First-principles data

| crystal | symmetry | method | E<sub>form</sub> [eV/atom] |
|---|---|---|---|
| copper mercury lead telluride (Cu<sub>2</sub>HgPbTe<sub>4</sub>) | I-42m, #121 | r²SCAN | -0.16 |